DFT results

[r2SCAN+rVV10] Se vacancy decorated with H near the amorphous Al₂O₃/monolayer WSe₂ interface, 1.6 Å into the monolayer WSe2 from interface 1 (remark: one site in one model; the passivant doesn't stay bonded at the defect; includes a wider rearrangement of the stack; the defect moves or rebonds away from this site; its depth differs with its charge; the same calculation in HSE06 missed its lab check): thermodynamic charge transition level ε(+1/0) relative to the valence band maximum of monolayer WSe₂ = 0.87 eV, thermodynamic charge transition level ε(0/-1) relative to the valence band maximum of monolayer WSe₂ = 0.98 eV
[TASK] hydrogen interstitial (H_i) in the vicinity of the monolayer WSe₂/a-HfO₂ interface, 5.3 Å into the amorphous HfO2 from interface 1, bonded to 1 O at charge +1, bonded to 3 Hf at charge -1 (remark: one site in one model; one charge is only metastable; its depth differs with its charge; the same calculation in HSE06 missed its lab check): thermodynamic charge transition level ε(+1/0) relative to the valence band maximum of monolayer WSe₂ = 3.18 eV